Simulation summary

At the r²SCAN on r²SCAN+rVV10 geometries level, an Al atom (in C4H10AlO; bonded to O and C, and to 3 O of the surface) of reacted AlMe2(OiPr) (split into C4H10AlO (on Al and O) and CH3 (on Al)) on clean α-Al2O3(0001) (coverage 0.73 per nm²) (remark: other products may be lower) shows an Al Bader charge (ground state) of 2.47 e, a q_Bader(Al) with the core hole (hole charge included) of 2.73 e and a number of electrons gained by the adsorbate on core-hole formation from Bader analysis, which overestimates the charge transfer of 0.31. At the DFT (r2SCAN) level, a S_N center in wurtzite AlN (charge +1) shows an avg. Bader charge (3 Al sites, 2.2 Å from defect center) of 2.38 e, a QTAIM charge of a single Al atom 2.3 Å away from the defect centre of 2.39 e, an avg. Bader charge (3 N sites, 3.1 Å from defect center) of -2.39 e, a QTAIM charge of a single Al atom 3.1 Å away from the defect centre of 2.40 e, an avg. Bader charge (8 N sites, 3.2 Å from defect center) of -2.39 e and a QTAIM charge of a single N atom 4.9 Å away from the defect centre of -2.41 e.